We ran r2SCAN+rVV10 on BiAlSe2 in R-3m and found that its spin polarisation of the current, negative for the minority spin is 0.00 %, its root-mean-square Fermi velocity is 12.62 10⁵ m/s, its lowest plasma frequency of any direction is 0.71 eV, its resistivity times mean free path is 29.6 10⁻¹⁶ Ω m², its resistivity times mean free path, along the best axis is 19.9 10⁻¹⁶ Ω m² and its plasma frequency along a is 5.60 eV.

We ran DFT (r2SCAN) on RbHgZnF6 in P42/mmc and found that its spin polarisation of the current, negative for the minority spin is 0.00 %, its lowest plasma frequency of any direction is 2.65 eV, its highest plasma frequency of any direction is 2.69 eV, its resistivity times mean free path is 26.8 10⁻¹⁶ Ω m², its resistivity times mean free path, along the best axis is 26.4 10⁻¹⁶ Ω m² and its resistivity times mean free path, along the worst axis is 27.1 10⁻¹⁶ Ω m².

When Ti3ZnN in Pm-3m is calculated with DFT (r2SCAN), the spin polarisation of the current, negative for the minority spin is 0.00 %, the lowest plasma frequency of any direction is 3.12 eV, the highest plasma frequency of any direction is 3.12 eV, the resistivity times mean free path is 14.9 10⁻¹⁶ Ω m², the resistivity times mean free path, along the best axis is 14.9 10⁻¹⁶ Ω m² and the resistivity times mean free path, along the worst axis is 14.9 10⁻¹⁶ Ω m².

When LiMoN2 in P6_3/mmc is calculated with DFT (r2SCAN), the spin polarisation of the current, negative for the minority spin is -9 %, the lowest plasma frequency of any direction is 3.14 eV, the highest plasma frequency of any direction is 4.66 eV, the resistivity times mean free path is 10.0 10⁻¹⁶ Ω m², the resistivity times mean free path, along the best axis is 8.0 10⁻¹⁶ Ω m² and the resistivity times mean free path, along the worst axis is 19.9 10⁻¹⁶ Ω m².